DFT results

orthorhombic Sc3RhIn2GaGe2 (Amm2); r2SCAN meta-GGA; nearest neighbours (Rh–Ga): 2.56 Å; nearest neighbours (Ga–Ge): 2.60 Å; nearest neighbours (In–Ge): 2.69 Å; nearest neighbours (Sc–Rh): 2.75 Å; nearest neighbours (Sc–Ge): 2.89 Å
Cs2ZnSiSe4 (Fddd); r2SCAN+rVV10; formation energy: -1.1 eV per atom